First-principles data

Task: estimate the DFT-PBE result for tetragonal WTiO4 (tungsten titanium oxide) in I-4m2, no. 119.
Answer: cell volume per atom 11.3 Å³ per atom

Q: What does PET-OMat-S (machine-learned potential) give for tetragonal Ir-Rh-Al compound IrRhAl2 in P4/mmm, no. 123?
A: The cell volume per atom is 13.6 Å³ per atom.

Q: What does GFN1-xTB (tight binding) give for monoclinic Pb4SSe3 in C2/m, no. 12?
A: The cell volume per atom is 25.2 Å³ per atom.

Q: What does DFT-PBEsol give for trigonal Sn2SiGe3 in P3m1, no. 156?
A: The cell volume per atom is 26.0 Å³ per atom.